First-principles data

alpha-quartz SiO2 (P3221), B on Si's site next to Ga on Si's site, charge -1, spin 1/2, about C1 symmetry, nucleus: O with 1 B at 1.53 Å and 1 Ga at 1.91 Å, with the most spin by DD-PBE0 on HSE06 geometries -> ¹⁷O A_iso -68.8 MHz, A_dip(¹⁷O) (A∥ = A_iso + 2A_dip) -137 MHz, ¹⁷O quadrupole coupling constant -14.3 MHz, N↑ − N↓ in the atom's Voronoi cell 0.921 electrons
monoclinic hafnium dioxide (P21/c), Ti_i center, charge -1, spin 1/2, about C1 symmetry, nucleus: O with 4 Hf at 2.12 to 2.24 Å, 4.53 Å from the atom with the most spin by HSE06 hybrid DFT -> ¹⁷O A_iso -5.09 MHz, A_dip(¹⁷O) (A∥ = A_iso + 2A_dip) -1.56 MHz, N↑ − N↓ in the atom's Voronoi cell 0.012 electrons, atomic s spin population ρ_s (PAW sphere) 0.001 electrons, spin-up minus spin-down p occupation in the atom's PAW sphere 0.004 electrons